{"formula": "cubic Cd2Ir", "sg": "Fm-3m, No. 225", "xc": "N12-SX", "calculated band gap Eg [eV]": 0.0}
{"formula": "trigonal CdLiRbS2", "sg": "P3m1, No. 156", "case": "in the unit cell of CsLiCdS2", "xc": "PBEsol+D3(BJ)", "calculated band gap Eg [eV]": 1.2}
{"formula": "cubic AlCuAuZr", "sg": "F-43m, No. 216", "xc": "HSE06", "bulk elastic modulus [GPa]": 141}
{"formula": "In2PAs", "sg": "P3m1", "xc": "LDA", "calculated band gap Eg [eV]": 0.0}
{"formula": "tetragonal VTaTi2Ge2", "sg": "P-4m2, No. 115", "xc": "PBEsol", "lowest zone-center optical phonon frequency (negative if imaginary) [1/cm]": 111.8}
{"formula": "tetragonal Cu4Zr6TiSc", "sg": "I4mm, No. 107", "case": "+2.4% isotropic strain within the (001) plane", "xc": "SevenNet-l3i5 (machine-learned potential)", "V/N [Å³/atom]": 19}
{"formula": "tetragonal Co2YGe2", "sg": "I4/mmm, No. 139", "case": "+1.5% isotropic strain within the (001) plane", "xc": "LDA", "V/N [Å³/atom]": 15}
{"formula": "monoclinic scandium orthovanadate", "sg": "C2/m, No. 12", "xc": "PET-MAD-S 1.6 (machine-learned potential)", "lowest zone-center optical phonon frequency (negative if imaginary) [1/cm]": -179.4}
{"formula": "trigonal ordered InP0.5Sb0.5", "sg": "P3m1, No. 156", "xc": "PBEsol", "V/N [Å³/atom]": 30}
{"formula": "La2Y2Ge2O", "sg": "I4/mmm", "case": "on the lattice of La2Y2Sn2O", "xc": "LAK", "remark": "doubtful: the average over energy may be far from the value at the Fermi level itself, and can even change the other way", "near-Fermi-level density of states (DOS, window half-width ≈ 0.2 eV) [states/eV per atom]": 1.029}
{"formula": "rhombohedral LiClF2", "sg": "R-3m, No. 166", "xc": "PBEsol", "ΔHf [eV/atom]": -1.7}
{"formula": "TiNb2Si6", "sg": "C222", "xc": "PBEsol", "bulk elastic modulus [GPa]": 177}